Calculated properties

| Crystal | Symmetry | Method | Remark | Volume [Å³/atom] |
|---|---|---|---|---|
| PbGe3 (lead germanide) | Cmcm | SevenNet-0 (machine-learned potential) | doubtful: it relaxed to a cell whose proportions differ from the given one's by over 8% | 29.3 |